We ran PET-MAD-S 1.6 (machine-learned potential) on a neutral C-on-B antisite in CaPt2B2C in I4/mmm (30-atom cell, from the pure elements) and found that its energy of formation is 2.14 eV.
We ran PBEsol on orthorhombic Fe5B2 in Cmmm and found that its bulk modulus B0 is 237 GPa.
We ran PBEsol on tetragonal FeRhNi6 in P4/mmm and found that its density of states within about 0.4 eV of the Fermi energy is 1.284 states/eV per atom, its spin polarization near the Fermi level is -47.57 % and its maximum spin magnetic moment on a single atom is 2.891 μB.
When Pt substituting for Tl (Pt_Tl) in trigonal BaTlAs in P3m1 (on 1 of 9 sublattice sites) is calculated with SevenNet-l3i5 (machine-learned potential), the energy of substitution is -0.86 eV.
We ran PET-MAD-S 1.6 (machine-learned potential) on Y4InSeS2 in I-4m2 and found that its formation energy per atom is -1.76 eV atom⁻¹.
When a neutral I interstitial in TiI2O7 in Cmc21 (40-atom cell) is calculated with r²SCAN (remark: doubtful), the total spin magnetic moment of the cell is 0.333 μB and the maximum spin magnetic moment on a single atom is 0.072 μB.
When rhombohedral Ti4C3Bi(11-20) surface in R-3m (4.7 Å thick film) is calculated with LDA, the electron work function is 3.78 eV.
When the (101) surface of Ta4CoP in P4/mcc (5.7 Å film) is calculated with r2SCAN+rVV10, the density of states within about 0.2 eV of the Fermi energy is 0.794 states/eV per atom.